Computed values

Task: estimate the r²SCAN+rVV10 result for Tl2HgSiTe4 (space group I-42m, #121).
Answer: energy separation between the two highest valence bands 0.34 eV

Task: estimate the r2SCAN result for MnHf3N4 (space group I4/mmm, #139).
Answer: Mn-site Vzz 1.57 ×10²¹ V/m², Mn quadrupolar asymmetry parameter ηQ 0.04, Mn quadrupolar coupling magnitude 12.5 MHz and max. NQR freq. (Mn) 3.76 MHz

Task: estimate the r2SCAN result for Pd2CuZn (space group P4/mmm).
Answer: volume-normalised absorption cross-section of a small spherical particle in water over 400–700 nm 20 μm²/μm³ and volume-normalised absorption cross-section of a small spherical particle in water over 700–1350 nm 5.0 μm²/μm³

Q: What does HSE06 give for Ba2HgB2S6 (space group C2/m)?
A: The calculated Eg is 1.2 eV.

Q: What does r2SCAN give for C8H10BrNO (space group P-1)?
A: The non-SOC r2SCAN band gap is 2.82 eV.

Q: What does r2SCAN give for Ni5Zn (space group Pmmn, #59)?
A: The site-resolved magnetic moment (Zn) is -0.03 μ_B.

Q: What does r²SCAN+U give for BaPu2F8 (space group P-1, #2)?
A: The largest spin magnetic moment in an atom-centered sphere is 4.42 μ_B.

Task: estimate the r2SCAN result for Tb3O2(SeO3)2Cl (space group Pnma, #62).
Answer: effective mass of electrons 3.50 m_0

Q: What does r2SCAN give for RhPdGe2 (space group Pmn21, #31)?
A: The minimum palladium–germanium bond distance d_min is 2.44 Å and the minimum rhodium–germanium bond distance d_min is 2.49 Å.

Task: estimate the r2SCAN result for Li2BaPa2O7 (space group I4/mmm, #139).
Answer: O 2p orbital occupancy per atom 4.8 and VBM-referenced center of mass of the occupied O 2p partial DOS -1.96 eV

Task: estimate the r2SCAN result for MnPd5Au6 (space group Immm).
Answer: minimum palladium–gold bond distance d_min 2.79 Å and minimum manganese–palladium bond distance d_min 2.81 Å

Q: What does r2SCAN give for SrNiPdSb2 (space group P4/nmm, #129)?
A: The total DOS at the Fermi energy calculated with SOC is 0.52 per eV per atom.

Task: estimate the r²SCAN+rVV10 result for Cu2Cd3Cl8 (space group C2/m, #12).
Answer: effective mass of electrons 0.35 m_0

Q: What does r2SCAN give for RbTaMoO6 (space group Imma, #74)?
A: The electron effective mass along a is 1.2 m_0, the electron m* (∥ c) is 3.9 m_0 and the electron effective mass along the b axis is 7.5 m_0.

Task: estimate the r2SCAN result for Cs2InSn2Br7 (space group I4/mmm).
Answer: non-SOC r2SCAN band gap 1.16 eV

Q: What does r2SCAN give for Sr2LaAu6 (space group P6/mmm, #191)?
A: The NN Au–Au separation is 2.74 Å, the minimum lanthanum–gold bond distance d_min is 3.34 Å and the minimum strontium–gold bond distance d_min is 3.35 Å.

Q: What does r²SCAN+rVV10 give for K2SrZrSe4 (space group P2/m, #10)?
A: The average Bader volume of K is 21.7 Å^3, the average Bader volume of Sr is 18.7 Å^3, the average Bader volume of Zr is 14.2 Å^3 and the average Bader volume of Se is 38.8 Å^3.

Q: What does r2SCAN give for MgZr2C (space group R-3m, #166)?
A: The worst-axis resistivity scaling figure of merit ρ0 × λ is 40.5 ×10⁻¹⁶ Ω m².

Q: What does r2SCAN give for TiNi3Ga2 (space group P-3m1, #164)?
A: The Ga 4p orbital occupancy per atom is 2.6 and the occupied Ga 4p band center relative to the Fermi level is -4.13 eV.

Q: What does r2SCAN give for YMnSi (space group P4/nmm, #129)?
A: The average Bader charge of Y is 1.51 e, the average Bader charge of Mn is 0.30 e and the average Bader charge of Si is -1.81 e.

Task: estimate the r2SCAN result for ScTiAu4Al2 (space group P4/mmm).
Answer: 450 nm reflectance 50 %, 550 nm reflectance 49 %, 633 nm reflectance 49 % and 650 nm reflectance 50 %

Q: What does r2SCAN give for Ca2RhIrGe4 (space group Amm2, #38)?
A: The average Bader charge of Ca is 1.39 e, the average Bader charge of Rh is -0.96 e, the average Bader charge of Ir is -1.29 e and the average Bader charge of Ge is -0.13 e.

Task: estimate the r2SCAN result for La3Co4P4 (space group Immm).
Answer: volume 17 Å3/atom

Q: What does r2SCAN give for AcAg2InF8 (space group P2/m)?
A: The E_form is -2.8 eV per atom.

Task: estimate the r2SCAN result for Ta3Sb2S6 (space group P63/mcm, #193).
Answer: E_form -1.0 eV per atom

Task: estimate the r²SCAN+U result for CdNpF6 (space group Fm-3m).
Answer: magnetization 0.21 T

Q: What does r²SCAN shifted to the HSE06 gap + spin-orbit coupling give for BaSrAgBi (space group F-43m, #216)?
A: The long-wavelength refractive index is 5.82, the optical dielectric constant is 33.9, the real refractive index (589 nm) is 3.50, the direct optical absorption onset E_onset at 1 μm⁻¹ is 0.59 eV, the calculated E_onset − Eg is 0.43 eV and the direct optical absorption onset E_onset at 10 μm⁻¹ is 0.60 eV.

Task: estimate the r2SCAN result for Tl2SrP2O6 (space group C2/m, #12).
Answer: P-site Vzz -0.91 ×10²¹ V/m² and P quadrupolar asymmetry parameter ηQ 0.49

Q: What does r2SCAN give for Sr4Ag3Ga (space group Pmm2) (remark: metallic, and in good metals electrons carry most of the heat)?
A: The bulk modulus divided by modulus of rigidity is 2.20, the longitudinal sound velocity is 3.13 km/s, the shear-wave speed cs is 1.66 km/s, the Debye velocity is 1.86 km/s, the T_Debye is 175 K and the amorphous limit of the lattice thermal conductivity is 0.36 W m⁻¹ K⁻¹.

Task: estimate the r2SCAN result for C16H15NOS (space group Cc, #9).
Answer: non-SOC r2SCAN band gap 3.81 eV

Task: estimate the r²SCAN+U result for Mg2CrSbO6 (space group P21/m, #11).
Answer: effective electron mass at 6° to the [10−1] direction 0.61 m_0, effective electron mass at 9° to the [101] direction 0.76 m_0 and electron effective mass along the b axis 0.85 m_0

Q: What does r²SCAN+rVV10 give for LaRhBi2 (space group P4/nmm, #129)?
A: The Drude plasma energy ħΩ_p is 4.27 eV, the rms band velocity at the Fermi level is 5.91 ×10⁵ m/s, the product of resistivity and mean free path is 17.5 ×10⁻¹⁶ Ω m², the smallest principal plasma frequency is 2.87 eV, the largest principal plasma frequency is 4.83 eV and the product of bulk resistivity and mean free path (ρ0λ) along the optimal axis is 14.2 ×10⁻¹⁶ Ω m².